Compound & System & Method & Remark & E$_{seg}$ of Ge from mid-film, negative = favorable [eV per Ge] \\
\hline
vacuum-separated Hf$_{0.5}$Zr$_{0.5}$O$_2$ (111) slab containing 6 cation planes and constructed from the non-centrosymmetric orthorhombic structure (space group Pca2_1) & polar axis c, Hf and Zr in alternate planes, with 1 × (OH⁻ added on the positive face and H⁺ added on the negative face), doped with 1 Ge for Hf per 45 Å² cell, dopants in the outermost cation layer at the polarization's negative face & r2SCAN on r2SCAN+rVV10 geometries & the same calculation in r2SCAN+rVV10 missed its lab check; includes a lasting rearrangement of the host & -0.643 \\